Q: What does DFT (r2SCAN) give for BaIn2 (Imma)?
A: The unscreened plasma frequency ωp from the r²SCAN functional is 2.19 eV, the r2SCAN resistivity of a square wire of width 8 nm at 300 K is 69.0 μΩ·cm, the phonon-limited resistivity at 77 K from the Ziman formula (r2SCAN) is 9.37 μΩ·cm, the temperature coefficient of the phonon-limited resistivity at 300 K in r2SCAN is 0.34 % per K, the r2SCAN Drude scattering time τ at 300 K is 23.1 fs and the resistivity anisotropy ρ_max/ρ_min (r2SCAN) is 2.26.